DFT results

HSE06 gives Si5O4N4 in Pmn21 a calculated lowest direct bandgap of 6.31 eV. r2SCAN predicts that V2Ca3H4Si2O8 in I41/acd has an enthalpy of formation of -2.3 eV per atom. GW (G₀W₀@r2SCAN) predicts that wurtzite BN has a calculated VBM–CBM gap of 7.4 eV. In the lab, BN (hexagonal, P63/mmc) shows a band gap of 5.8 eV (298 K). r2SCAN gives a neutral O vacancy in RuTaO5 in P21/c (O-rich) an E_f of 2.1 eV. r2SCAN predicts that v_Ga^× in GaNaH3 in P21/c (Ga-rich) has an E_f of 1.9 eV. r2SCAN gives the (100) surface of InSn2I5 in Cmcm an E_surf of 0.1 J/m2. r2SCAN gives MoTa7N8 in P-6m2 a V/N of 11 Å³ per atom. r2SCAN gives GaCd3Cu8GdGe3Te4Se12 in Pm (remark: the magnetic order is undecided) a net magnetization of 0.2 Bohr magnetons per atom.